r²SCAN run on rock-salt lead sulphide(110), 8.3 Å film finished: electron affinity = 3.12 eV [measured: PbS (Fm-3m): electron affinity 4.6 eV (300 K)]
r²SCAN+D3(BJ) run on Cd1 I3 Li1 (space group No. 12), 2D sheet, 1 layer finished: electron affinity = 3.26 eV
r²SCAN+rVV10 run on Bi1 O3 V1(100) (space group No. 62), 11.2 Å film finished: electron affinity = 3.68 eV
HSEsol run on Na2 P2 Th1(10-11) (space group No. 164), 10.1 Å film finished: electron affinity = 2.05 eV
HSE06 run on magnesium tin nitride(110) (space group No. 122), 5.1 Å film finished: electron affinity = 3.94 eV
r²SCAN run on Hf1 S1 Se3 Ti1, 2D sheet finished: electron affinity = 5.48 eV
HSEsol run on AgAlSe2 (space group P42/m), (101) surface, 17.2 Å film finished: electron affinity = 3.16 eV
GGA-PBEsol run on Cd5 S4 Se1(11-20) (space group No. 166), 3.8 Å film finished: electron affinity = 4.35 eV
WC run on Al1 As2 B2 P1(100) (space group No. 44), 8.8 Å film finished: electron affinity = 4.76 eV
optB86b-vdW run on hafnium germanate(110) (space group No. 141), 11.8 Å film finished: electron affinity = 4.37 eV
GGA-PBEsol run on dysprosium orthovanadate(110) (space group No. 141), 7.6 Å film finished: electron affinity = 5.76 eV
N12 run on Al1 As1 S1 Zn1(11-20) (space group No. 160), 3.9 Å film finished: electron affinity = 2.88 eV